DFT results

## zinc-blende Al₀.₇₅Sc₀.₂₅N co-doped with 8.33% Zn on the cation sublattice and 8.33% O on the anion sublattice, zero external stress, random alloy modelled by one Al₃₂Sc₁₂Zn₄N₄₄O₄ SQS
HSE06 on r²SCAN+rVV10 geometries results
remark: not checked against measurements
highest occupied level relative to that of the wurtzite phase, aligned at the anions: -0.11 eV
LUMO level relative to the wurtzite phase's LUMO, aligned at the anions: -0.67 eV

## gas-phase reaction Ru(EtCp)(dmpd) → Ru(EtCp) + dmpd, dmpd: 2,4-dimethylpentadienyl
a collision-limit estimate on ωB97M(2)//PBE0-D3(BJ) with Lindemann falloff results
remark: not checked against measurements; far from the other functionals
decadic logarithm of the maximum rate coefficient in s⁻¹ at 300 °C in 100 Pa of N₂: -29.2

## gaseous GaMe3(SMe2)⁻, doublet, in loosely held pieces, anion of: (dimethyl sulfide)trimethylgallium
ωB97X-D3(BJ) results
zero point energy (ZPE): 4.796 eV

## dissociation of YBr₃⁻ into YBr₂ and Br⁻ in the gas phase
ωB97M-V//ωB97X-D3(BJ) results
remark: not checked against measurements
dissociation energy (T = 0 K): 3.00 eV

## solid Ga(C7H9N)Cl3 (C7H9N has SMILES Cc1cncc(C)c1), 2 formula units per primitive cell of the P1̄ molecular crystal
rev-vdW-DF2 results
Ga-Cl bond length (avg.): 2.182 Å
Ga-N bond length (avg.): 1.984 Å
smallest intermolecular Cl–H separation: 2.81 Å
smallest intermolecular Cl–C separation: 3.40 Å
smallest intermolecular C–H separation: 2.86 Å
smallest intermolecular Ga–Cl separation: 4.16 Å

## gas-phase reaction SiMe3Et → SiMe3 + Et
PBE0-D3(BJ) results
R(Si-C_LG) in the reactant, LG = leaving group: 1.883 Å
total Wiberg-Mayer bond order to the leaving ligand: 0.88
relaxed stretching force constant of the bond being broken: 275 N/m
atoms-in-molecules (AIM) charge on the leaving ligand in the reactant: -0.70 e
electronic dissociation energy to unrelaxed fragments: 403 kJ mol⁻¹

## near-interfacial V_O in an amorphous HfO₂/In₃GaZn₂O₈ bilayer, both layers amorphous, 0.0 Å into the amorphous HfO2 from interface 2, total charge +2, reaction: H in the O vacancy + H on a nearby anion → the vacancy + H2
hybrid DFT (HSE06) results
remark: one path at one site in one model; the reactants have a lower arrangement; not checked against measurements
activation energy of the forward reaction: 0.35 eV
reaction energy: 0.22 eV

## N on O's site in amorphous Ga-Zn oxide (Ga:Zn = 2:1), at an O site originally bonded to Ga at 1.94 Å, Zn at 1.97 Å, Zn at 1.98 Å, Ga at 2.13 Å, Fermi level at the conduction band minimum, against ½N2 and ½O2
hybrid DFT (HSE06) results
remark: a learned potential made the glass; not checked against measurements, and a related check on crystals missed; a single hole may be bound too weakly; one site in one model
E_f (q = 0): 4.85 eV

## gaseous Nb(NMe2)3⁺, doublet, cation of: tris(dimethylamido)niobium
ωB97X-D3(BJ) results
distance between the central Nb atom and a coordinating N atom: 1.917 Å
angle subtended at Nb by two N atoms: 119 degrees

## fluorinated α-Al2O3(0001), with 15.3 F per nm², reaction Al* + 3 F* + SiH4(g) → Al vacancy + AlHF2(g) + SiH3F(g) at a top Al atom (originally bonded to 3 O and 3 F), 1.37 nm² cell
r²SCAN+rVV10 results
remark: this method missed its lab check on which materials etch
ΔE_rxn per atom removed (overall reaction): 5.32 eV

## amorphous Ga-Zn-O with Ga:Zn = 1:5, O atom (neighbours Ga at 1.90 Å (which has 4 O), Zn at 1.96 Å (4 O), Zn at 2.04 Å (4 O), Zn at 2.05 Å (4 O); 2.46 Å from the defect) at interstitial H (charge -1; as H on metal; nearest metals Ga at 1.6 Å, Zn at 2.0 Å, Zn at 2.8 Å, Zn at 2.9 Å and Zn at 3.1 Å)
HSE06 on r²SCAN geometries results
remark: such values missed their lab check; a learned potential made the glass; usually not the lowest form at this charge; includes a lasting rearrangement of the glass; the sign means little, as η is near 1
¹⁷O quadrupolar coupling constant C_Q: 2.07 MHz
EFG asymmetry parameter η: 0.92

## single SnSe sheet adopting the SnS crystal structure, at -4% biaxial strain, uniform polarization reversal at fixed lattice, s is the path length over all atoms
r²SCAN+rVV10 results
remark: not checked against measurements
polar displacement of the metal atoms along the armchair direction at s = 0.06 Å: 0.21 Å
polar displacement of the metal atoms along the armchair direction at s = 0.14 Å: 0.14 Å
polar displacement of the metal atoms along the armchair direction at s = 0.21 Å: 0.07 Å
polar displacement of the metal atoms along the armchair direction at s = 0.27 Å: 0.01 Å
polar displacement of the metal atoms along the armchair direction at s = 0.34 Å: 0.00 Å